Simulation summary

DFT-PBEsol predicts that rocksalt PbTe (+3.6% strain along [111], no Poisson relaxation) has a min. optical phonon freq. at Γ (imag. as negative) of 21.31 cm⁻¹.
optB88-vdW gives WPt₂Cu (space group Pmmm, orthorhombic) (using the WRh₂Cu cell parameters) a mean density of states in a window of roughly ±0.2 eV centred on E_F of 0.792 states/eV per atom and an average Fermi velocity of 3.751 10⁵ m/s.
PET-OMAD-S (machine-learned potential) gives Ta₄WMoPt₂ (space group Amm2, orthorhombic) (remark: without LO-TO splitting) a maximum zone-center phonon frequency (no LO-TO splitting) of 223 cm⁻¹.
DFT-HSE06 gives HfNb3Mo2N6 (space group P3m1) an enthalpy of formation of -0.90 eV/atom.